DFT results

Calculations on tetragonal Y2Pd9Sb (No. 123) with r²SCAN yield a nearest neighbours (Pd–Pd) of 2.81 Å, a nearest neighbours (Pd–Sb) of 2.81 Å and a nearest neighbours (Y–Pd) of 2.87 Å.
Calculations on monoclinic Na2ZrGeSe4 (No. 10) with r²SCAN yield a nearest neighbours (Zr–Se) of 2.68 Å, a nearest neighbours (Ge–Se) of 2.78 Å and a nearest neighbours (Na–Se) of 2.95 Å.
With r²SCAN, we obtain for orthorhombic Y3Mg2Au3In (No. 38) a nearest neighbours (Mg–Au) of 2.73 Å, a nearest neighbours (Au–In) of 2.88 Å and a nearest neighbours (Y–Au) of 3.04 Å.
Calculations on Pr3Ir4Ge13 (Pm-3n) with r²SCAN yield a nearest neighbours (Ir–Ge) of 2.51 Å, a nearest neighbours (Ge–Ge) of 2.63 Å and a nearest neighbours (Pr–Ge) of 3.21 Å.